Computed values

Calculations on an O vacancy near the interface of SiO2 on the polar faces of 4H-SiC (0.9 Å into the amorphous SiO2 from interface 1, the Si face, (0001), of 4H-SiC against SiO2) with DFT-r2SCAN (remark: one site in one model; shallow levels aren't counted) yield a lowest-energy charge state throughout the 4H-SiC gap of 0.00 e.